DFT results

Compound & Symmetry & Method & Remark & Result \\
\hline
BeMg$_3$O$_4$ & P6$_3$mc, hexagonal & CAM-B3LYP & - & theoretical E$_g$ 8.82 eV \\
BaHBrCl & Pm & HSE06+BSE & - & 589 nm refractive index with excitonic contributions included 1.954 \\
MoRu$_2$Sc$_3$ & P4/mmm, tetragonal & HSE & - & heat of formation -0.33 eV atom⁻¹ \\
RhAl3 & Cmcm & WC & - & theoretical E$_g$ 0.00 eV \\
C$_3$Si$_2$ & C2/m, monoclinic & mBEEF & doubtful: it includes the strain energy of another functional's geometry & heat of formation 0.60 eV atom⁻¹ \\
CaF$_6$NaY & P3, trigonal & r²SCAN & - & theoretical minimum direct band gap 8.608 eV \\
Ta$_3$Ti & P4/mmm, tetragonal & r²SCAN & - & average DOS within approximately ±0.2 eV of the Fermi level 1.560 states/eV per atom; average band velocity magnitude at E$_F$ 4.194 10⁵ m/s; orientationally averaged unscreened plasma frequency 7.358 eV; unscreened plasma energy in the basal plane 7.136 eV; c-axis Drude plasma frequency 7.784 eV; ρ × λ (directional average) 4.664 10⁻¹⁶ Ω m² \\
Al$_2$Cu$_2$HfZn$_2$Zr & P-4m2, tetragonal & WC & - & heat of formation -0.28 eV atom⁻¹ \\
Al$_2$NbRh & P4/mmm, tetragonal & SCAN & - & average DOS within approximately ±0.2 eV of the Fermi level 0.345 states/eV per atom; average band velocity magnitude at E$_F$ 5.405 10⁵ m/s \\
As$_2$GeK$_2$ & Ibam, orthorhombic & MACE-MPA-0+D3(BJ) (machine-learned potential) & - & heat of formation -0.40 eV atom⁻¹ \\
AsGe$_2$Mg$_2$P$_3$ & C2, monoclinic & HSE & - & theoretical E$_g$ 2.06 eV \\
BiSbSe$_3$ & P2$_1$/m, monoclinic & HSE & - & mean atomic volume 31.3 Å3/atom \\
PdCuGa2 & Fm-3m & vdW-DF2 & without LO-TO splitting & highest-frequency Γ mode without LO–TO splitting 115 1/cm \\
BaBiBrCa & R-3m, rhombohedral & r2SCAN+D4 & - & theoretical E$_g$ 2.21 eV \\
BaHf$_2$O$_6$Pb & Cm, monoclinic & GGA-PBEsol & - & heat of formation -2.91 eV atom⁻¹ \\
KLaO$_6$Sn$_2$ & C2/m, monoclinic & GGA-PBEsol & - & average electron effective mass 0.46 m_0 \\